Simulation summary

We ran r²SCAN on monoclinic NbP5O15 [C2, No. 5] and found that its electronic permittivity is 2.83, its lowest optical vibration is -53 cm⁻¹ and its highest vibration at Γ, with the longitudinal shift is 1386 cm⁻¹.
We ran GGA-PBE on tetragonal SrPt2Si2 [I4/mmm, No. 139] and found that its computed band gap is 0.00 eV.
We ran r2SCAN, of the electrons alone on monoclinic NaHfZrN3 [C2/m, No. 12] and found that its refractive index is 2.947 and its birefringence is 0.092.
We ran r²SCAN on trigonal Li2VP2 [P-3m1, No. 164] and found that its volume is 14.8 Å³ per atom.
When monoclinic GeAsSe [C2/m, No. 12] (gap: HSE06, wavelength: 589, thickness: 500) is calculated with r2SCAN+rVV10 with independent particles and HSE06's gap, at long wavelengths, the long-wave refractive index by independent particles is 2.85 and the long-wave birefringence by independent particles is 0.338.
When cubic PaB12 [Fm-3m, No. 225] is calculated with r²SCAN, the computed band gap is 0.00 eV.
We ran phonons alone in r2SCAN, at 300 K on tetragonal LaInSn2 [P4/mmm, No. 123] and found that its mean free path of electrons at 300 K in r2SCAN is 7.2 nm.
When orthorhombic TiTaH3 [Cmmm, No. 65] is calculated with r²SCAN, the density is 9.07 g/cm³, the cohesive energy is 4.27 eV/atom and the states at Fermi level is 0.194 per eV per atom.